Calculations on the reaction [C5H7O2]* + TiCl4 → Cl* + [C5H7O2]TiCl3* at a full inhibitor layer of acetylacetone (enol) (bound by Hacac → C5H7O2* + ½ H2; 3.4 per nm²), less one molecule per cell, on clean TiN(100) (supercell area 1.78 nm², p_gas = 10 Pa) with transition-state theory on optB88-vdW//r²SCAN+rVV10 (remark: not checked against measurements; from a constrained structure, not a true saddle; the adsorbed precursor is ionized, so this holds only at about one per cell; with estimated vibrations) yield a log10 of the rate constant of the reaction from the adsorbed state in s⁻¹ (250 °C) of 9.1. With DFT-r2SCAN, we obtain for an O atom (bonded to 2 In and 2 Zn; 3.44 Å from the defect) at interstitial H (charge +1; as a hydroxyl; nearest metals In at 2.6 Å, In at 2.7 Å, Zn at 2.8 Å, Zn at 3.0 Å and In at 3.1 Å) in amorphous InGaZnO4 of low density (5.53 g/cm³) (remark: such values missed their lab check; a learned potential made the glass; the sign means little, as η is near 1) a quadrupole coupling C_Q of ¹⁷O of -1.94 MHz and a field-gradient asymmetry η of 0.90. With HSE06 on r²SCAN+rVV10 geometries, we obtain for B1-phase GaN with Mg occupying 12.5% and Zr occupying 12.5% of cation sites (no applied stress, one SQS realization with cell contents Ga36Mg6Zr6N48) (remark: this method missed its lab check) a calculated band gap (counting any defect levels) of 2.8 eV. Calculations on wurtzite Zn0.67Mg0.33O with Al on 4.17% of the cation sites and compensating vacancies on 2.08% of the cation sites (stress-free, one quasi-random Zn29Mg16Al2O48 cell) with DFT-PBEsol (remark: the same calculation in r2SCAN+rVV10 missed its lab check) yield an optical permittivity perpendicular to c of 3.96 and an optical permittivity along c of 4.04. Calculations on Te-doped 3C-SiC (F-43m) with 3.7% of the Si sites substituted (1.8×10²¹ cm⁻³) (without spin-orbit coupling, r2SCAN cell size and shape kept as before doping, periodically spaced neutral dopants, local point group -43m) with HSE06 on r²SCAN geometries (remark: not checked against measurements; another form is close in energy, and other methods may prefer it) yield a number of free electrons per dopant of 2. With ωB97X-D3(BJ), we obtain for gaseous RhH(PF3) (name: hydrido(trifluorophosphine)rhodium) a Hirshfeld charge on the Rh atom of 0.12 e, a Hirshfeld charge on the H atom of -0.07 e and a Hirshfeld charge on the trifluorophosphine ligand of -0.05 e. Calculations on a shorted KNbO3-based FeCAP (P4mm phase, (001) orientation) with Al(001) electrodes (17 cation planes thick, ending in NbO2, fcc Al strained to fit the film, abrupt single-domain model) with r²SCAN+rVV10 (remark: this method missed its lab check; sensitive to the k-mesh; carriers spilled into the film in r2SCAN+rVV10, so barriers and fields reflect a pinned band edge, not the interface; includes any change in the interface's bonding) yield a change in the electron barrier on polarization switching (pointing away from the electrode minus toward it) of -0.02 eV, a change in the electron barrier on polarization switching (pointing away from the electrode minus toward it, scaled to a thick film) of -0.02 eV and an effective screening length of -0.002 Å. With r²SCAN-D4/SMD//B3LYP-D4, we obtain for the aqueous cleavage of the Si-O bond of Si(OPO(OH)2)(OSiH3)2-OSiH3 (a cluster model of SiO2) by OH⁻ (3 additional explicit waters, etchant concentration 1 mol/L, associative mechanism, alternative to the lowest-energy path located) (remark: this method missed its lab check) a Gibbs energy barrier at 25 °C (largest rise from the reactants or any minimum reached first) of 50.8 kJ/mol. With rev-vdW-DF2, we obtain for the reaction SiH2OCH3* → SiHOCH3* + H* on Si-terminated ZrSi2(021) (axes c < a < b) a Si-H distance in the transition state (breaking bond) of 2.14 Å, a magnitude of the transition state's imaginary frequency (rigid slab) of 613 cm-1, a net Bader charge on the adsorbate in the transition state of -0.50 e and a zero-point correction to the forward barrier of -0.10 eV. With DD-PBE0 on HSE06 geometries, we obtain for a vacancy on the Al sublattice (V_Al) in AlN (aluminum nitride) (q = -2, S = 1/2, approximate Cs symmetry) a net spin on all the Al atoms of 0.01 electrons and a net spin on all the N atoms of 0.99 electrons. Calculations on the reaction OH* + aniline → NHPh* + H2O on Cu2O(100) model of the Cu native oxide, with 5.6 bridging OH sites per nm² (A = 1.43 nm² per cell) with HSE06-D3(BJ)//r²SCAN+rVV10 (remark: r2SCAN+rVV10 missed its lab check on barriers) yield an activation barrier (from the adsorbed state) of 0.84 eV and a transition-state energy (relative to the separated reactants) of -0.13 eV. Calculations on a Zn atom (bonded to 4 O; 3.97 Å from the defect) at interstitial H (charge -1; as H on metal; nearest metals In at 2.0 Å, In at 2.0 Å, Zn at 2.8 Å, In at 2.9 Å and In at 3.8 Å) in amorphous In-Zn-O with In:Zn = 1:1 with LAK on r²SCAN geometries (remark: such values missed their lab check; a learned potential made the glass; usually not the lowest form at this charge; the sign means little, as η is near 1) yield a quadrupole coupling C_Q of ⁶⁷Zn of 21.5 MHz.